First-principles data

According to DFT (LDA), an isolated sheet of HfSTe (bilayer, 180° twist, Te on top of Te) (remark: doubtful) has an E_vac − EF of 5.15 eV. According to HSE06@PBE, an isolated sheet of WSe2 (tungsten diselenide) (2L, parallel orientation, Se eclipsing Se) has a calculated lowest direct bandgap of 2.309 eV. At the DFT-PBEsol level, CsRbAu2Te2 in P2/m (2 + 2 superlattice) shows a mean Rb–neighbor distance (12 nearest neighbors) of 3.883 Å and a mean Cs–neighbor distance (12 nearest neighbors) of 3.920 Å. According to PET-MAD-S 1.6+D3(BJ) (machine-learned potential), an isolated sheet of BiSbSe2Te (2L, parallel orientation, Se eclipsing Se) has a binding energy per unit area between the two layers of 0.175 J m-2.